Simulation summary

Compound; Space group; Case; Method; Remark; Result
tetragonal Ba2Au3Pb4As; No. 115; -; DFT (PBEsol); -; formation energy -0.4 eV/atom
W2Pt4Ni3; C2/m; +1.2% uniaxial strain along [100]; optB86b-vdW; -; density of states within about 0.2 eV of the Fermi level 0.481 states/eV per atom
tetragonal TaSiC2; No. 115; lattice fixed to that of TiSiC2; DFT (r2SCAN); without LO-TO splitting; highest zone-center phonon 766 cm-1
monoclinic HfZrW2C4; No. 10; -; DFT (PBEsol); -; "density of states within about 0.2 eV of the Fermi level 0.276 states/eV per atom; shear modulus (Hill average) 218.0 GPa; Young's modulus (Hill average) 532.0 GPa; Poisson's ratio (Hill average) 0.220; longitudinal speed of sound in a polycrystal 6.905 km/s; transverse speed of sound in a polycrystal 4.137 km/s"